DFT results

Compound, System, Method, Remark, "Height of the crossing point above the initial-state minimum in the configuration coordinate diagram, hole capture at q = -1 [eV]"
m-HfO2, "substitutional Ag impurity at the Hf site, net spin 1 μB at charge 0 and 0 μB at charge -1", HISS, "one charge is never the lowest (negative U); the host also self-traps holes; from an extrapolated curve; such barriers missed their lab check, and real ones can be far lower", 0.01